Calculated properties

[PBEsol+DMFT] Mn15FeAl16 [Fm-3m]: max. long-lived d moment (PM state) = 2.380 μB, maximum equal-time d-shell moment = 2.816 μB
[PBEsol+DMFT] TaRuCoGa [F-43m], neutral Co-on-Ga antisite, 32-atom cell: max. long-lived d moment (PM state) = 0.927 μB, maximum equal-time d-shell moment = 1.651 μB
[PBEsol+DMFT] LaRuIrAs2 [I-4m2]: max. long-lived d moment (PM state) = 0.020 μB, maximum equal-time d-shell moment = 1.463 μB, mass enhancement m*/m = 1.039
[PBEsol+DMFT] full-Heusler MnCo₂Ge: max. long-lived d moment (PM state) = 3.369 μB, maximum equal-time d-shell moment = 3.555 μB
[PBEsol+DMFT] MnNi3S4 [P-43m]: max. long-lived d moment (PM state) = 0.126 μB, maximum equal-time d-shell moment = 1.992 μB
[PBEsol+DMFT] stannite Cu₂HgSnTe₄, Ru substitutional on Cu, 1 in every 8 substituted: max. long-lived d moment (PM state) = 0.521 μB, maximum equal-time d-shell moment = 1.483 μB
[PBEsol+DMFT] VNbO₄ [C2/m]: max. long-lived d moment (PM state) = 1.914 μB, maximum equal-time d-shell moment = 2.132 μB
[PBEsol+DMFT] Cu₂MnSiS₄ [Pmn2₁], neutral Si on the Cu site, supercell size: 32 atoms: max. long-lived d moment (PM state) = 4.771 μB, maximum equal-time d-shell moment = 4.796 μB